Computed values

Q: What does r²SCAN+rVV10 give for Nb-alloyed KTaO$_{3}$ perovskite with 6 Nb on the Ta sublattice per 8 formula units (one fully relaxed SQS supercell, Cm symmetry, a$_{pc}$ ≤ b$_{pc}$ ≤ c$_{pc}$) (remark: not checked against measurements; one mode may be slightly unstable; includes local shifts around the defects)?
A: The average Ta polar off-centering along a is 0.065 Å, the mean polar off-centring of tantalum along the b axis is 0.065 Å and the average c-axis polar displacement of tantalum atoms is 0.050 Å.

Task: estimate the HISS result for a S antisite on the Zn site ($\mathrm{S_{Zn}}$) in zincblende ZnS (total magnetic moment 1 μB for q = +1 and 0 μB for q = 0) (remark: this method missed its lab check).
Answer: trap level E$_{t}$ − E$_{v}$ (+/0) 0.89 eV and trap depth E$_{c}$ − E$_{t}$ (+/0) 3.03 eV

Task: estimate the RPBE on rescaled r²SCAN geometries result for cleavage through a sheet of Hf on Mo sites in the (001) plane of MoSi2 (I4/mmm) (C11b structure, 2.44 Hf per nm² or 1 per 4 primitive cells of the plane, neutral cell, cut between atomic planes 1.33 Å apart, with Si outermost on both sides) (remark: not checked against measurements).
Answer: E$_{seg}$ per Hf atom (bulk → relaxed cleavage surface, negative values weaken cohesion) -1.37 eV, relative shift of the relaxed separation work from the pure-crystal value -12.1 % and relaxed work of separation W$_{sep}$ (both surfaces combined) 3.82 J m-2

Task: estimate the HISS result for an In vacancy paired with substitutional N on the O site ($\mathrm{V_{In}}$–$\mathrm{N_{O}}$) in bixbyite In$_{2}$O$_{3}$ (6-fold O-coordinated In site, mean distance 2.19 Å, total magnetic moment 1 μB for q = +3 and 0 μB for q = +2) (remark: it has rearranged away from the named sites; one charge is never the lowest (negative U); the same atoms are lower as another defect; the host also self-traps holes; such values missed their lab check).
Answer: vertical photoionisation energy for hole release from charge state +3 2.05 eV

Q: What does HSE give for Si on S's site in free-standing monolayer 1T-ZrS2 (remark: such sites, shapes and spins missed their lab check)?
A: The net magnetic moment from spin at q = +2 is 0.0 Bohr magnetons, the nearest-neighbour Si–S distance in charge state +2 is 2.30 Å, the height of silicon above the surface atomic plane of the 2D layer (charge state +2) is 0.62 Å, the Bader (QTAIM) charge of the Si atom, q = +2 is 0.63 e, the net magnetic moment from spin at q = 0 is 0.0 Bohr magnetons and the nearest-neighbour Si–S distance in charge state 0 is 2.20 Å.

Task: estimate the r²SCAN result for an O atom (bonded to 1 In, 1 Ga and 2 Zn; 3.04 Å from the defect) at an O vacancy (charge +2; the missing O was bonded to 2 In and 2 Zn; nearest metals Zn at 2.1 Å, In at 2.2 Å, In at 2.3 Å, Zn at 2.5 Å and Ga at 2.7 Å) in non-crystalline InGaZnO$_{4}$ formed by cooling at 3 kelvin per picosecond (remark: such values missed their lab check; a learned potential made the glass; includes a lasting rearrangement of the glass).
Answer: ¹⁷O quadrupole coupling constant (C_Q) -3.27 MHz and EFG asymmetry parameter η 0.34

Task: estimate the binary-encounter-Bethe (BEB) theory on G0W0 levels//ωB97X-D3(BJ) result for gaseous SiF3Br (name: bromotrifluorosilane) (remark: not checked against measurements).
Answer: total electron-impact ionization cross section at 200 eV 7.73 Å², total electron-impact ionization cross section at 500 eV 4.85 Å² and total electron-impact ionization cross section at 1000 eV 3.03 Å²

Q: What does r²SCAN+rVV10 give for the etch step H(g) → H (on its neighbour Si), with the surface's Si-Si parted (the first reaction of H• near the Si-Si back bond of (*Ge)(*GeCl)(*Si)SiCl) on Si$_{0.5}$Ge$_{0.5}$(100) 2×1 with a single Cl bonded to each dimer atom (in-plane supercell area: 1.22 nm2) (remark: one random arrangement of the alloy)?
A: The zero-point energy correction to the pre-reaction adsorption energy is 0.03 eV and the zero-point energy correction to the reaction energy, from separated reactants to product is 0.19 eV.

Q: What does HSE give for vanadium on a lattice site in cubic C (No. 227) (total magnetic moment 1 μB for q = 0 and 2 μB for q = -1) (remark: such values missed their lab check)?
A: The free-to-bound emission linewidth at 0 K (electron capture in charge state 0) is 0.16 eV and the full width at half maximum of the emission band at 0 K for hole capture at charge -1 is 0.15 eV.

Task: estimate the optB88-vdW on rev-vdW-DF2 geometries result for an ordered monolayer of the sulfonic acid C4H10O3S (R-SO3H → RSO3* + ½ H2, R = butyl) on clean (110) facet of RuAl (molecular coverage 3.19 nm⁻², 2 per periodic cell) (remark: this kind of calculation missed its lab check; r2SCAN+rVV10's magnetism here may be an artefact; such changes were mostly too negative; noisy by about 0.05 eV).
Answer: work function difference (coated minus uncoated) -2.01 eV

Task: estimate the rev-vdW-DF2 result for the band of the antisymmetric N-H stretch of weakly hydrogen-bonded NH2 bonded to Si (3 modes per cell) at the reacting site before the step N-H* + SiPh(OMe)3 → N-SiPh(OMe)2* + MeOH on β-Si$_{3}$N$_{4}$(0001) with 6.0 NH$_{2}$/nm² and 6.0 NH/nm² (slab model with a cell area of 1.5 nm²) (remark: not checked against measurements).
Answer: absolute IR intensity A per cell (E-field perpendicular to the surface) 11 km/mol

Task: estimate the r²SCAN+rVV10 result for Ca/Hf co-substituted wurtzite AlN with cation-site fractions of 8.33% Ca and 8.33% Hf ((0001) film, equibiaxial strain -1%, one SQS realization (Al$_{40}$Ca$_{4}$Hf$_{4}$N$_{48}$), lowest unconstrained path found for polarization switching in 48 f.u.).
Answer: transition-state volume per cation 22.39 Å3, transition-state c/a ratio 1.622 and calculated band gap (at the transition state) 3.2 eV

Q: What does r²SCAN+rVV10 give for a single Co adatom on the Mo_0.75Ge_0.25 top layer of Mo(110) (remark: not checked against measurements; the added element's arrangement is assumed)?
A: The lowest hopping diffusion barrier is 0.545 eV and the adatom–surface atom exchange barrier, E$_{ex}$ is 0.479 eV.

Q: What does HSE give for C-on-Hf substitutional defect near the amorphous HfO$_{2}$/amorphous SiO$_{2}$ heterointerface (0.1 Å from interface 2 in a-SiO$_{2}$, coordinated by 7 O) (remark: one site in one model; a metastable level; includes a wider rearrangement of the stack; involves a charge at which the stack's own anions bond to each other; not converged with the cell's size; its depth differs with its charge; this method missed its lab check)?
A: The defect level (+2/+1) above E$_{V}$ of a-HfO$_{2}$ is 1.54 eV, the CTL (+2/+1) depth below the a-HfO$_{2}$ CBM is 4.02 eV, the defect level (+2/+1) above E$_{V}$ of a-SiO$_{2}$ is 2.00 eV and the CTL (+2/+1) depth below the a-SiO$_{2}$ CBM is 5.47 eV.

Task: estimate the harmonic transition-state theory on r²SCAN+rVV10//rev-vdW-DF2 result for the decomposition of surface-bound CH$_{3}$C(CH)(CH$_{2}$)NH$_{2}$ to surface-bound CH$_{3}$C(C)(CH$_{2}$)NH$_{2}$ and hydrogen adatom on Pt(111) (remark: the same calculation in rev-vdW-DF2 missed its lab check on barriers).
Answer: log10 k$_{fwd}$ (s⁻¹) at 200 °C 7.8, log10 k$_{fwd}$ (s⁻¹) at 300 °C 8.8, log10 k$_{fwd}$ (s⁻¹) at 400 °C 9.5 and log10 of the reverse rate constant in s⁻¹ at 300 °C, per site at unit coverages 6.3

Q: What does DD-PBE0 on HSE06 geometries give for substitutional Zr on the Hf site paired with substitutional Ta on the Hf site ($\mathrm{Zr_{Hf}}$–$\mathrm{Ta_{Hf}}$) in orthorhombic HfO$_{2}$ (No. 29) (charge -1, spin 1, about C1 symmetry, nucleus: Hf with 7 O at 2.05 to 2.22 Å, 3.46 Å from the atom with the most spin) (remark: the electron may be partly the host's own)?
A: The N↑ − N↓ in the atom's Voronoi cell is 0.012 electrons.

Q: What does r²SCAN+rVV10//rev-vdW-DF2 give for the decomposition of surface-bound SiF$_{4}$ to surface-bound SiF$_{3}$ and fluorine adatom on Ir(100) (remark: the same calculation in rev-vdW-DF2 missed its lab check)?
A: The activation barrier relative to the adsorbed reactant is 0.77 eV and the transition-state energy relative to the gas-phase reactant is 0.45 eV.

Task: estimate the r²SCAN + harmonic transition-state theory result for interstitial F diffusion in cubic V (No. 229) (remark: not checked against measurements; run without spin, though r2SCAN would give the crystal moments).
Answer: log₁₀[D(100 °C)/(m² s⁻¹)] -16.3, log₁₀[D(400 °C)/(m² s⁻¹)] -12.2, log₁₀[D(800 °C)/(m² s⁻¹)] -10.3, apparent activation energy of the diffusion coefficient at 400 °C 0.68 eV and log₁₀[D₀/(m² s⁻¹)] at 400 °C -7.1

Q: What does RPBE//r²SCAN+rVV10 give for the etch step *AuF + *F → AuF2(g) (the Au is an adatom, and takes F from the terrace) on Au(111) with its terrace covered by 3.4 F per nm² (in-plane supercell area: 1.16 nm2) (remark: not checked against measurements; the open-shell product is less sure)?
A: The effective barrier including desorption, defined as the largest rise from any state to a later state is 1.29 eV.

Q: What does ωB97X-D3(BJ) give for the first-order saddle point on the gas-phase protolysis pathway from SiH$_{2}$I$_{2}$ + H$_{2}$O$_{2}$ to SiHI$_{2}$OOH + H$_{2}$ (singlet reaction channel)?
A: The absolute value of the imaginary frequency is 1351 cm-1, the length of the extra silicon-hydrogen bond connecting the two reaction partners is 1.90 Å, the Mayer bond index of the additional Si–H bond joining the two reactants is 0.16 and the Hirshfeld group charge Q of the atoms originating from the first reactant is -0.07 e.

Task: estimate the LAK ΔSCF on r²SCAN geometries result for an O atom (neighbours Ga at 1.83 Å (which has 4 O), Ga at 1.99 Å (5 O), Zn at 2.05 Å (4 O), Zn at 2.43 Å (5 O)) in amorphous Ga-Zn oxide (Ga:Zn = 1:2) (defect-free, quenched sample 6) (remark: not checked against measurements; a learned potential made the glass).
Answer: oxygen 1s core-level binding energy minus its mean value in the film without defects -0.17 eV

Q: What does ωB97M-V/SMD//B3LYP-D4 give for the second transition state for Si-N bond cleavage in the silicon nitride cluster model SiF$_{3}$-NHSiH$_{3}$ by H$_{3}$PO$_{4}$ in water (2 further explicit waters, etchant at 1 mol/L, associative path; at this point: H transfer)?
A: The Wiberg bond index (WBI) for the Si-N bond to the departing group is 0.65, the central Si atomic charge (IAO) is 1.99 e and the net atomic charge of the leaving N from IAO population analysis is -1.10 e.

Q: What does r²SCAN give for a Ga atom (bonded to 4 O; to 5 O without the defect; 3.66 Å from the defect) at an O vacancy (charge 0; the missing O was bonded to 3 Ga and 1 Zn; nearest metals Ga at 1.4 Å, Ga at 1.8 Å, Zn at 2.6 Å, Ga at 2.8 Å and Ga at 3.5 Å) in amorphous gallium-zinc oxide (5:1 Ga:Zn) (remark: not checked against measurements; a learned potential made the glass; includes a lasting rearrangement of the glass; with the core hole its sign may differ)?
A: The initial-state gallium 1s core-electron binding energy minus its mean value in the film without defects is -0.17 eV and the initial-state Ga 1s core-level shift (CLS) from the same atom's binding energy in the pristine structure is -0.28 eV.

Task: estimate the PBEsol on HSE06 geometries result for substitutional Mg on the Zr site paired with substitutional C on the O site ($\mathrm{Mg_{Zr}}$–$\mathrm{C_{O}}$) in monoclinic ZrO$_{2}$ (charge -1, spin 1/2, on the O site with 3 Zr at a mean 2.09 Å, about C1 symmetry, nucleus: O with 4 Zr at 2.15 to 2.29 Å, 4.77 Å from the atom with the most spin) (remark: this charge is never the stable one).
Answer: ¹⁷O hyperfine coupling (A$_{xx}$ + A$_{yy}$ + A$_{zz}$)/3 -4.42 MHz, axial component of the ¹⁷O hyperfine tensor, (A∥ − A$_{iso}$)/2 -1.26 MHz, ¹⁷O quadrupolar coupling constant C$_{Q}$ -0.53 MHz and N↑ − N↓ in the atom's Voronoi cell 0.008 electrons